AM05 gives KRbRuO2Cl4 (No. 119) (remark: doubtful: the cell and its end members may not have kept one structure) an energy of mixing from Rb2RuO2Cl4 and K2RuO2Cl4 in the I4/mmm structure of 2.054 meV/atom.